## orthorhombic AlNaPt₂ (No. 63)
r²SCAN+rVV10 results
atomic volume: 17 Å³/atom

## trigonal SeTe₂ (No. 164)
rev-vdW-DF2 results
net magnetization: 0.0 μB/atom

## trigonal CTi₂ (No. 164), compare: mixture
LDA against the same mixture relaxed again results
energy above the competing phase assemblage in the local-density approximation: 64 meV per atom

## BaCa11Si4Se10 (P21/m)
hybrid DFT (HSE06) results
computed VBM–CBM gap: 1.2 eV

## monoclinic GeN₆SiTi₃ (No. 11)
DFT (r2SCAN) results
modulus of rigidity: 88 GPa
Young's modulus E: 211 GPa

## monoclinic Mo₂O₈Zr (No. 15), K interstitial
r²SCAN, against HSE06's band edges results
defect donor level below the conduction band edge: 0.78 eV
deepest defect level measured from the nearest band edge: 0.78 eV

## rhombohedral BiS₂Tl (No. 166), neutral Bi monovacancy, Bi-rich regime
r²SCAN+rVV10 results
defect formation energy: 2.7 eV

## monoclinic Cd₇CuInMg₂₃O₃₂ (No. 8)
r²SCANh results
computed VBM–CBM gap: 1.7 eV

## trigonal HfN₂Zn (No. 156)
TASK results
computed energy difference ΔEg between the smallest direct and fundamental band gaps in TASK: 0.43 eV

## trigonal Mg₂O₇V₂ (No. 147), (0001) face
band alignment in G0W0 (on r²SCAN's bands) results
remark: a learned potential puts a cut that couldn't be used 0.22 J/m² lower
IP (G0W0): 10.53 eV
electron affinity from one-shot GW: 6.71 eV

## Sc4Zr2Cu8Be12Zn3 (I4/mmm), (100) surface
DFT-LDA results
surface energy γ: 2.2 J m-2

## hexagonal C₂₇Ca₂₇HgSe₈ (No. 187), (112̄1) face
DFT (r2SCAN) results
remark: perhaps lowered by a distortion
surface energy γ: 0.8 J m-2

## BaPd (Cmcm)
DFT (r2SCAN) results
modulus of rigidity: 15 GPa
Young's modulus E: 38 GPa

## rhombohedral ClNbS₃Se₂W₂ (No. 160)
r²SCAN+rVV10 results
theoretical density: 7.16 g/cc
decomposition energy ΔEd (compound minus competing phases): 26 meV per atom
atomization energy per atom: 5.38 eV atom⁻¹

## rhombohedral Mn₃O₂₅P₆Si₂ (No. 148)
r²SCAN+U results
atomic volume: 13 Å³/atom

## monoclinic NiTe₄Zr₂ (No. 6), nonmagnetic calculation
DFT (r2SCAN) results
ΔHf: -0.9 eV atom⁻¹

## monoclinic As₄Be₂GeSi (No. 4)
r²SCAN+rVV10 results
atomic volume: 19 Å³/atom

## cubic Cs₄F₉Gd₂H₃Na₂ (No. 221)
r²SCAN+U ΔSCF, scaled to measurement results
estimated lowest 4f→5d absorption energy of Ce³⁺: 2.19 eV

## triclinic NaSi₁₉C₁₈H₁₅ (No. 1)
DFT (r2SCAN) results
compression modulus: 49 GPa

## monoclinic AuBaCuO₄ (No. 15)
hybrid DFT (HSE06) results
atomic volume: 14 Å³/atom

## rhombohedral CdS₄Se₃Zr₃ (No. 148)
r²SCAN+rVV10 results
ΔHf: -1.5 eV atom⁻¹

## β-YF3-type F₃Lu, (101) face
DFT (r2SCAN) results
surface energy γ: 0.7 J m-2

## monoclinic Ni₅Sb₅Ta₃ (No. 5)
DFT (r2SCAN) results
ΔHf: -0.3 eV atom⁻¹

## chalcopyrite AlCuTe₂
hybrid DFT (HSE06) results
hole Fermi surface complexity factor (HSE06): 1.1
smallest principal hole effective mass (HSE06): 0.43 m0
HSE06-calculated hole mass mh along the highest-mass direction: 0.53 m0
smallest HSE06 direct gap between the top two valence bands near the band edge: 0.01 eV
assured hole Fermi surface complexity factor (HSE06): 1.1
assured hole density-of-states effective mass (HSE06): 0.52 m0

## monoclinic Ag₂Br₄Ge (No. 8)
HSE06 with spin-orbit coupling where it matters, at 300 K results
HSE06 density-of-states hole mass mdh: 0.33 m0

## tetragonal CuO₂₇Zn₂₆ (No. 139)
r²SCANh results
ΔHf: -1.5 eV atom⁻¹

## cubic GaIn₃Nb₄Pt₄ (No. 215)
evGW0 from r²SCAN results
minimum direct band gap (evGW0): 0.90 eV

## cubic Bi₃Li₃O₁₂Te₂ (No. 230)
DFT (PBEsol) results
modulus of rigidity: 51 GPa
Young's modulus E: 134 GPa

## rhombohedral AlCuGa (No. 166)
DFT (r2SCAN) results
decomposition energy ΔEd (compound minus competing phases): 13 meV per atom
total DOS at the Fermi energy: 0.26 per eV per atom

## orthorhombic ordered Mg₀.₅Zn₀.₅F₂ (No. 63)
DFT (r2SCAN) results
net magnetization: 0.0 μB/atom

## hexagonal N₄Si₂W (No. 194)
hybrid DFT (HSE06) results
computed VBM–CBM gap: 2.6 eV

## orthorhombic CoIrSi (No. 62)
DFT (r2SCAN) results
compression modulus: 251 GPa